{"compound": "BaMoF6", "space_group": "R-3", "method": "MACE-MPA-0 (machine-learned potential)", "elastic stiffness c44 [GPa]": 30.02, "ν (Hill average)": 0.273, "vL (polycrystal) [km/s]": 3.846, "aggregate shear-wave velocity VS [km/s]": 2.151, "Debye temperature from elastic constants [K]": 244.4}
{"compound": "tetragonal BaZnSe2", "space_group": "P42/m, tetragonal", "method": "DFT (PBEsol)", "elastic stiffness c44 [GPa]": 16.66, "ν (Hill average)": 0.292, "vL (polycrystal) [km/s]": 3.155, "aggregate shear-wave velocity VS [km/s]": 1.711, "Debye temperature from elastic constants [K]": 175.2, "hole effective mass (harmonic mean over directions) [m_0]": 0.610}
{"compound": "trigonal BaMgAg2V2O8", "space_group": "P-3, trigonal", "method": "SevenNet-0+D3(BJ) (machine-learned potential)", "elastic stiffness c44 [GPa]": 26.58, "ν (Hill average)": 0.357}
{"compound": "tetragonal TaRu2In", "space_group": "P4/mmm, tetragonal", "method": "PET-MAD-S 1.6 (machine-learned potential)", "elastic stiffness c44 [GPa]": 87.90, "ν (Hill average)": 0.280, "vL (polycrystal) [km/s]": 4.981, "aggregate shear-wave velocity VS [km/s]": 2.756, "Debye temperature from elastic constants [K]": 360.6}
{"compound": "rhombohedral Sr2CaLaNi8", "space_group": "R3m, rhombohedral", "method": "SevenNet-0 (machine-learned potential)", "elastic stiffness c44 [GPa]": 20.07, "highest zone-center phonon frequency of the computed cell [cm^-1]": 220.8, "excess enthalpy over a mechanical mixture of R3m Ca3LaNi8 and R3m Sr3LaNi8 [meV/atom]": 8.763, "ν (Hill average)": 0.377, "vL (polycrystal) [km/s]": 4.181, "aggregate shear-wave velocity VS [km/s]": 1.857}
{"compound": "hexagonal ordered InTa0.5Nb0.5N2", "space_group": "P-6m2, hexagonal", "method": "PET-OMAD-S (machine-learned potential)", "elastic stiffness c44 [GPa]": 131.7, "ν (Hill average)": 0.262}
{"compound": "YAlCO", "space_group": "P63mc", "method": "MACE-MPA-0 (machine-learned potential)", "elastic stiffness c44 [GPa]": 98.60, "ν (Hill average)": 0.250, "vL (polycrystal) [km/s]": 8.099, "aggregate shear-wave velocity VS [km/s]": 4.678, "Debye temperature from elastic constants [K]": 647.6}
{"compound": "Zr4NiCu", "space_group": "P4/mcc", "method": "EAM (force field)", "elastic stiffness c44 [GPa]": 49.71, "ν (Hill average)": 0.377, "vL (polycrystal) [km/s]": 4.624, "aggregate shear-wave velocity VS [km/s]": 2.057, "Debye temperature from elastic constants [K]": 263.9}
{"compound": "tetragonal Ba2CuSi2O7", "space_group": "P-421m, tetragonal", "method": "r2SCAN meta-GGA", "elastic stiffness c44 [GPa]": 39.42, "maximum atom-resolved spin moment [Bohr magnetons]": 0.700, "ν (Hill average)": 0.300, "vL (polycrystal) [km/s]": 5.732, "aggregate shear-wave velocity VS [km/s]": 3.062, "Debye temperature from elastic constants [K]": 410.4}
{"compound": "tetragonal LaPd7As2", "space_group": "I4/mmm, tetragonal", "method": "MACE-MPA-0 (machine-learned potential)", "elastic stiffness c44 [GPa]": 29.16, "ν (Hill average)": 0.376, "vL (polycrystal) [km/s]": 3.999, "aggregate shear-wave velocity VS [km/s]": 1.784, "Debye temperature from elastic constants [K]": 228.7}
{"compound": "tetragonal Mg3Sc4Cu", "space_group": "P4/mmm, tetragonal", "method": "MACE-MPA-0 (machine-learned potential)", "elastic stiffness c44 [GPa]": 50.15, "ν (Hill average)": 0.300, "vL (polycrystal) [km/s]": 5.305, "aggregate shear-wave velocity VS [km/s]": 2.833, "Debye temperature from elastic constants [K]": 336.2}
{"compound": "hexagonal TaW2MoN4", "space_group": "P-6m2, hexagonal", "method": "PET-OMat-S (machine-learned potential)", "elastic stiffness c44 [GPa]": 231.3, "ν (Hill average)": 0.251, "vL (polycrystal) [km/s]": 6.890, "aggregate shear-wave velocity VS [km/s]": 3.972, "Debye temperature from elastic constants [K]": 602.0}